First-principles data

| crystal | theory | remark | adsorption energy E_ads (negative = bound) [eV] | formation energy w.r.t. Al(s) + CH4(g) + HI(g) + H2(g) [eV] |
|---|---|---|---|---|
| Al(C2H5)I2 on the Al-terminated (110) surface of D0₂₃ ZrAl3 | r2SCAN+rVV10//rev-vdW-DF2 | the same calculation in rev-vdW-DF2 missed its lab check; some starts fell apart, so it may be short-lived | -2.28 | -2.74 |